First-principles data

WMoSe4 in P-6m2, -2% biaxial strain in the (0001) plane by rev-vdW-DF2 → relative change in the (0001) interplanar spacing 0.940 %
Mn9InGa2 in P-62m, no. 189, biaxially strained by +2% in the (0001) plane by DFT-PBEsol (remark: doubtful) → relative change in the (0001) interplanar spacing -1.423 %
LiNbO3-type magnesium metasilicate, biaxially strained by +2.4% in the (0001) plane by DFT-PBE → relative change in the (0001) interplanar spacing -1.248 %
PbSnSeTe in R3m, -3.6% biaxial strain in the (0001) plane by DFT-PBEsol → relative change in the (0001) interplanar spacing 3.937 %
Ge2SbGaTe5 in P3m1, no. 156, biaxially strained by +3% in the (0001) plane by rev-vdW-DF2 → relative change in the (0001) interplanar spacing -3.724 %
Sc2GaAlN4 in P3m1, no. 156, biaxially strained by -0.8% in the (0001) plane by DFT-PBEsol → relative change in the (0001) interplanar spacing 0.830 %
Zn6S5Se in P3m1, no. 156, biaxially strained by -3% in the (0001) plane by DFT-PBEsol → relative change in the (0001) interplanar spacing 2.073 %
Li2Zn2PAs in R3m, no. 160, biaxially strained by +2.4% in the (0001) plane by DFT-PBE → relative change in the (0001) interplanar spacing -0.983 %